compound; symmetry; system; theory; remark; result
NiH(tmeda)Cl adsorbed on Ni(111); -; tmeda: tetramethylethylenediamine; optB88-vdW//rev-vdW-DF2; "the same calculation in rev-vdW-DF2 missed its lab check; some starts fell apart, so it may be short-lived"; formation energy (reference states: Ni(s), CH4(g), NH3(g), HCl(g), H2(g)) 2.37 eV
clean (111) facet of Cu; -; "reaction Ru(EtCp)2 → C14H17Ru* + H* (by C-H scission; Ru(EtCp)2 = bis(ethylcyclopentadienyl)ruthenium) at a full inhibitor layer of pyridine (bound by pyridine → C5H4N* + ½ H2; 4.7 per nm²), less one molecule per cell,, 1.48 nm² cell"; optB88-vdW//r2SCAN+rVV10; not checked against measurements; reaction energy to the adsorbed products, relative to the separated reactants 0.64 eV
rhodium aluminide (RhAl); Pm-3m; bound F–vacancy pair, with the vacancy on the Rh site,, F next to 2 Al, including the vacancy's formation, F taken from HF with release of H2, removed Rh referred to the pure element; PBEsol on rescaled r2SCAN geometries; not checked against measurements; "dissolution energy neglecting zero-point vibrations 2.82 eV; solution energy with zero-point vibrational energy (ZPVE) evaluated at the r2SCAN level 2.74 eV"
gas-phase reaction ZrCl4(NCMe) → ZrCl4 + MeCN; -; NCMe: acetonitrile; CCSD(T)//PBE0-D3(BJ); not checked against measurements; reaction enthalpy for bond cleavage at 298 K 66.3 kJ mol⁻¹
amorphous indium gallium zinc oxide with an atomic ratio of In:Ga:Zn = 3:1:1; -; "O atom (of a hydroxyl; neighbours Ga at 2.15 Å (which has 5 O), In at 2.16 Å (5 O); H at 0.967 Å; 0.97 Å from the defect) at interstitial H (charge +1; as a hydroxyl; nearest metals Ga at 2.6 Å, In at 2.6 Å, In at 2.6 Å, In at 3.0 Å and Zn at 3.2 Å)"; LAK with a full core hole on r2SCAN geometries; "such values missed their lab check; a learned potential made the glass"; "oxygen K-edge absorption threshold shift ΔE relative to the same atom in the absence of the defect 1.12 eV; O K-edge XAS spectral centroid relative to that of the same atom in the absence of the defect 0.63 eV"
Ir(CH2CHCH)* → Ir* + CH2CHCH* on the Ir(211) surface; -; -; rev-vdW-DF2; -; "dTS(Ir-C), breaking bond 2.82 Å; magnitude of the imaginary frequency at the transition state in the rigid-slab approximation 143 cm⁻¹; total net Bader charge of the adsorbed species in the TS geometry -0.18 e; E_ZPE(TS) − E_ZPE(IS) -0.02 eV"
the gas-phase dissociative ionization e⁻ + Al(SiMe3)Cl → Al(SiMe3)⁺ + Cl + 2 e⁻; -; -; B2GP-PLYP-D3(BJ)//ωB97X-D3(BJ); not checked against measurements; Eth (thermochemical, 0 K) 10.47 eV
a-Si:H (10% H, H12Si108 cell); -; reaction Si-Si + HF → Si-F + H-Si of one molecule with one Si-Si bond, at one 2.49 Å bond picked for a low transition state, with the attacked Si bonded to 4 Si, and the leaving Si to 4 Si at angles of 82°, 111° and 132° to the bond, before the molecule comes; r2SCAN+rVV10; a learned potential made the glass; "attacked-Si Bader charge -0.03 e; q_Bader(leaving Si) -0.03 e"
free pair of neutral bromine and osmium atoms; -; lowest electronic state found, head-on collision, by centre-of-mass energy; scalar-relativistic LDA; not checked against measurements; "apsis of the collision at 300 eV 0.923 Å; apsis of the collision at 1000 eV 0.684 Å; apsis of the collision at 3000 eV 0.506 Å"
gaseous [Zn(OH)2]2; -; -; PBE0-D3(BJ); -; "minimum Zn-O distance from the central atom to a ligand 1.785 Å; maximum Zn-O distance between the central atom and its ligands 1.934 Å; IAO partial charge of the central Zn atom 1.48 e; QTAIM atomic charge q(Zn) at the central atom 1.30 e; intramolecular distance between the two central atoms 2.942 Å"
breakdown of Mo(C6H6)2 already adsorbed on molybdenum (321) into Mo(C6H6)* and C6H6*; -; -; RPBE//rev-vdW-DF2; DFT didn't follow the whole path; "activation barrier relative to the adsorbed reactant 0.31 eV; transition-state energy referenced to the vapour-phase reactant -1.79 eV"
ZB AlN containing 25% boron (cation basis); -; stress-free, one quasi-random Al36B12N48 cell; r2SCAN+rVV10; not checked against measurements; energy relative to the wurtzite phase 108.0 meV per formula unit
OH-terminated amorphous SiO2 (4.1 OH nm⁻²); -; "reaction O-H* + Ir(acac)3 → O-Ir(acac)2* + Hacac (Ir(acac)3 = tris(acetylacetonato)iridium) at a full inhibitor layer of (dimethylamino)trimethylsilane (bound by SiMe3(NMe2) + H* → SiC3H9* + C2H7N; 2.8 per nm²), 1.45 nm² cell"; ωB97M-V//r2SCAN+rVV10; "not checked against measurements; crowded by its periodic images; from a constrained structure, not a true saddle; one patch of a glass that a learned potential made; the slab has a lower form"; barrier height measured from the adsorbed state 4.23 eV
gas-phase ion-pair formation e⁻ + Si(iPr)Cl2 → Si(iPr)Cl⁺ + Cl⁻ + e⁻; -; -; ωB97M-V//ωB97X-D3(BJ); not checked against measurements; Eth (thermochemical, 0 K) 7.90 eV
interstitial H in amorphous In-Ga oxide (In:Ga = 3:1); -; 180-atom sample no. 8, Fermi level at the conduction band minimum, against ½H2; HISS; "a learned potential made the glass; not checked against measurements"; "formation energy at the most stable site in charge state +1 -1.32 eV; formation energy of the charge -1 defect at its most stable site, with only hydrides counted in the -1 state 0.89 eV"
OSG (SiCOH) with one methyl group per three Si atoms (modeled as Si30C10O55H30); -; reaction Si-O + H2 → Si-H + H-O of one molecule with one Si-O bond, mean over 3 typical bonds; PBE0-D3(BJ) on r2SCAN+rVV10 geometries; "barely checked against measurements; the glass is a bond-switching model; probably about 0.2 eV too low, to judge by coupled cluster on molecules"; "transition-state energy relative to the gas-phase molecule and pristine glass 2.59 eV; activation barrier ΔE‡ referenced to the molecule's most stable precursor state at the bond 2.70 eV"
single Zr atom on unsupported graphene with a six-carbon pore, one hexagon in size, whose 6 pore-edge atoms are substituted by N; -; -; r2SCAN+rVV10; this method missed its lab check; "binding strength at the deepest site, measured from the isolated atom (positive if bound) 8.19 eV; most favorable site energy measured from bulk zirconium -2.23 eV; energy of the most strongly bound site measured from the adatom state on the pristine sheet -6.32 eV"
L21 ScPd2In; -; r2SCAN structure; HSE06; the lattice has imaginary phonons at 295 K in one or more functionals; ρλ at constant λ 9.87 ×10⁻¹⁶ Ω m²
gas-phase reaction InMe2(hmds) → InMe2 + hmds; -; hmds: bis(trimethylsilyl)amido; PBE0-D3(BJ); not checked against measurements; "reaction enthalpy for bond cleavage at 298 K 335.5 kJ mol⁻¹; reaction entropy ΔSr (298 K, 1 bar) 215 J/(mol K)"
the gas-phase dissociation W(OMe)3⁻ → W(OMe)2⁻ + OCH3; -; -; ωB97M-V//ωB97X-D3(BJ); not checked against measurements; E_diss at 0 K 3.72 eV
BaAu2In2; Pnma; r2SCAN structure, axes b < a < c; r2SCAN; -; ballistic conductance per unit area across the (111) plane 0.441 ×10¹⁵ S/m²
zinc telluride (ZnTe); F-43m; gallium on a zinc site at a coherent twin boundary (CTB) on (111), a rotation twin, charge +1; r2SCAN; -; "Bader charge of Ga at the site nearest the fault plane 0.73 e; nearest-neighbour distance of Ga at the site closest to the fault plane 2.655 Å; Bader charge of Ga far from the fault 0.73 e; dNN(Ga) far from the fault 2.652 Å"
CH4/MgO(100), clean surface; -; coverage 0.71 per nm², intact; RPBE-D3//r2SCAN+rVV10; -; electronic adsorption energy ΔE_ads, exothermic negative -0.23 eV
amorphous In-Ga-Zn oxide (In:Ga:Zn = 2:3:1); -; "O atom (bonded to 2 In and 1 Ga; 3.00 Å from the defect) at interstitial H (charge +1; as a hydroxyl; nearest metals Ga at 2.4 Å, Zn at 2.8 Å, In at 2.8 Å, In at 3.4 Å and In at 3.5 Å)"; HSE06 on r2SCAN geometries; "such values missed their lab check; a learned potential made the glass"; C_Q(¹⁷O) -4.13 MHz
F in place of one Zr atom 4.6 Å below the Si-terminated ZrSi2(021) surface; -; axes c < a < b, F relaxes off the site; rev-vdW-DF2; -; "h_F above the clean-surface top atomic plane -3.90 Å; off-site displacement of F 1.25 Å; distance between F and the closest Si atom 1.73 Å; net charge on fluorine (Bader partitioning) -0.92 e; maximum atomic displacement d_max in the host 0.62 Å"
amorphous indium gallium zinc oxide with an atomic ratio of In:Ga:Zn = 2:1:2; -; "O atom (bonded to 2 In and 1 Zn; 3.64 Å from the defect) at interstitial H (charge +1; as a hydroxyl; nearest metals In at 2.5 Å, In at 2.7 Å, In at 2.8 Å, Zn at 2.8 Å and In at 2.9 Å)"; LAK on r2SCAN geometries; "such values missed their lab check; a learned potential made the glass; includes a lasting rearrangement of the glass"; C_Q(¹⁷O) 5.40 MHz
low-density a-InGaZnO4 (ρ = 5.53 g/cm³); -; "O atom (bonded to 1 In, 1 Ga and 1 Zn; 2.76 Å from the defect) at an O vacancy (charge 0; the missing O was bonded to 2 In, 1 Ga and 1 Zn; nearest metals Ga at 1.4 Å, Zn at 1.6 Å, In at 2.5 Å, In at 2.9 Å and Ga at 3.1 Å)"; r2SCAN; "such values missed their lab check; a learned potential made the glass"; "C_Q(¹⁷O) 5.61 MHz; quadrupolar asymmetry 0.83"
gaseous SnMe2Cl2; -; name: dichlorodimethyltin; B2GP-PLYP-D3(BJ)//ωB97X-D3(BJ); not checked against measurements; "vertical ionisation energy (VIE) 10.37 eV; AIE 9.72 eV; EA_adiab 1.10 eV; VDE (anion) 2.80 eV"
an O dangling bond (backed by one Si) near the interface of amorphous SiO2 on monolayer MoS2; -; 0.5 Å into the amorphous SiO2 from interface 1; TASK; "one site in one model; shallow levels aren't counted; includes a wider rearrangement of the stack"; "lowest-energy charge state when the Fermi level lies at the monolayer MoS2 valence-band edge 1 e; stable defect charge at EC − EF = 0 in 1L MoS2 -1 e"
BN(1L)/Ga2Se3(1L) stack (polar Ga2Se3, α-In2Se3 prototype); -; √7×√7 on √3×√3 cells, rotated by 11°, the polar layer strained to fit, the polar layer's dipole away from BN, which lies on its sixfold side; optB86b-vdW; not checked against measurements; "valence-band maximum (VBM) vs. vacuum above the slab -5.966 eV; CBM vs. vacuum (top surface) -5.082 eV"
amorphous indium gallium zinc oxide with an atomic ratio of In:Ga:Zn = 1:1:2; -; "O vacancy holding one H (charge 0; as H on metal; the missing O was bonded to 1 In, 1 Ga and 2 Zn; nearest metals Zn at 1.9 Å, Ga at 2.0 Å, In at 2.1 Å, Zn at 2.3 Å and Zn at 3.4 Å)"; HSE06; "not checked against measurements; a learned potential made the glass; it may ionize in a larger cell"; excess energy over the mean of the next higher and next lower charge states (positive means never the ground state) 0.64 eV
polar orthorhombic (Pca21) HfO2 with Sr on 3.12% of the cation sites and compensating vacancies on 1.56% of the O sites; -; (001) film at 0% biaxial strain, one quasi-random Hf31SrO63 cell; r2SCAN; not checked against measurements; "unit-cell dimension a 5.259 Å; unit-cell edge b 5.035 Å; c-axis length 5.083 Å"